Calculated properties

Calculations on rhombohedral Mg7S2Se3Te2 in R3m (+2% isotropic strain within the (0001) plane) with vdW-DF3-opt2 yield a calculated minimum vertical band gap of 1.425 eV. With PBEsol, we obtain for cubic NbOsAs in F-43m a calculated minimum vertical band gap of 1.366 eV. Calculations on monoclinic Mg4InGaNb2N8 in Pm with DD-RSH-CAM yield a calculated minimum vertical band gap of 4.684 eV. Calculations on zinc-blende CdTe in F-43m (+2.25% shear strain between [110] and [001]) with HSE06 yield a calculated minimum vertical band gap of 1.456 eV. When unstrained CdTe (F-43m) is measured, the band gap is 1.56 eV (0 K). With r2SCAN0, we obtain for trigonal Ga6N5As in P31m a calculated minimum vertical band gap of 3.073 eV. With r2SCAN+D3(BJ), we obtain for GaPSiSe in P3m1 a calculated minimum vertical band gap of 1.925 eV. With HSE06, we obtain for trigonal MgHg2Zn3Te6 in P3m1 a calculated minimum vertical band gap of 1.143 eV. Calculations on AgSnGaF6 in P3 (+3% biaxial strain in the (0001) plane, other dimensions held) with HSE06 yield a calculated minimum vertical band gap of 5.152 eV. Calculations on cubic Ra2CdSeO6 in Fm-3m (lattice fixed to that of Ra2ZnSeO6) with HSE06 yield a calculated minimum vertical band gap of 1.938 eV. Calculations on cubic La5AgS8 in F-43m with optB86b-vdW yield a calculated minimum vertical band gap of 2.222 eV. Calculations on wurtzite indium monoantimonide (+3% shear, axes [0001] and [1-100]) with r2SCAN (remark: doubtful: the gap is so narrow that the bands may be crossed or inverted) yield a calculated minimum vertical band gap of 0.100 eV. When unstrained InSb (F-43m) is measured, the band gap is 0.17 eV (298 K, direct). With HSE06, we obtain for monoclinic ordered Al0.5Sc0.5N in C2/m (+1.5% isotropic strain within the (100) plane) a calculated minimum vertical band gap of 2.445 eV. With PBEsol, we obtain for rhombohedral Al6GaP4As3 in R3m a calculated minimum vertical band gap of 1.644 eV. With LDA, we obtain for orthorhombic CsYZnSe3 in Cmcm (lattice fixed to that of CsYCdSe3) a calculated minimum vertical band gap of 1.953 eV. Measurements on unstrained CsYZnSe3 (orthorhombic, Cmcm) find a band gap of 2.41 eV (single crystal, (010) face). With PBEsol, we obtain for Rb2HgBr3Cl in Cm a calculated minimum vertical band gap of 2.328 eV. Calculations on BeCuGaSe3 in Cm with MVS yield a calculated minimum vertical band gap of 1.706 eV. Calculations on calcite calcium carbonate in R-3c (+0.75% isotropic strain within the (10-10) plane) with GW (G0W0 from HSE06) yield a calculated minimum vertical band gap of 8.992 eV. Calculations on cubic TaIrGe in F-43m (+1.6% isotropic strain within the (110) plane) with HSE06 yield a calculated minimum vertical band gap of 2.226 eV. Calculations on rhombohedral CsAcOSe in R3m with AM05 yield a calculated minimum vertical band gap of 1.857 eV. With EV93, we obtain for MgAl2Se4 in P-42m a calculated minimum vertical band gap of 2.893 eV. With HSE06, we obtain for rhombohedral Pb4ZnSe2Te3 in R3m a calculated minimum vertical band gap of 1.228 eV. With DD-PBE0, we obtain for Ba2Sb2Se5 in P21/c a calculated minimum vertical band gap of 1.920 eV. With HISS, we obtain for Cd2SnSiAs4 in I-4 a calculated minimum vertical band gap of 1.292 eV and a reciprocal of the direction-averaged inverse hole effective mass of 0.187 m0. Calculations on monoclinic YAgSn2S4 in P2/m (-2% uniaxial deformation along [001]) with DD-r2SCANH yield a calculated minimum vertical band gap of 1.352 eV.